DFT results

| crystal | space group | functional | result |
|---|---|---|---|
| Au3Dy3Sb4 | I-43d, No. 220 | DFT (PBE) | energy of formation -0.82 eV per atom |
| LaRhIn5 | P4/mmm | r2SCAN meta-GGA | bulk modulus 73 GPa |
| BiMg2K2Sb | P4/nmm, No. 129 | rev-vdW-DF2 | net moment 0.00 μB per atom |
| BeSiN2 | P3m1, No. 156 | DFT (PBE) | net moment 0.00 μB per atom |